{"formula": "a free-standing (100) film of 6 cation layers cut from antipolar orthorhombic (Pbca) Hf0.5Zr0.5O2", "case": "indexed on a 10.0 × 5.2 × 5.1 Å cell, Hf and Zr in alternate planes, with 3 H2O taken up on each face per 27 Å² cell", "xc": "r²SCAN+rVV10", "remark": "not checked against measurements; some molecules are loosely bound and turn easily; sensitive to the arrangement of H", "mean Bader charge of H2O bound to no cations (at the face with the lower vacuum level) [e]": 0.00}
{"formula": "m-HfO₂ (1̄01) slab in vacuum (P21/c, 8 cation layers)", "case": "4 H₂O adsorbed on each surface per 35 Å² cell", "xc": "r²SCAN+rVV10", "remark": "not checked against measurements", "mean Bader charge of H2O bound to no cations (at the surface) [e]": 0.00, "mean bond length of H2O bound to 1 cation (at the surface) [Å]": 2.30, "mean Bader charge of H2O bound to 1 cation (at the surface) [e]": 0.02}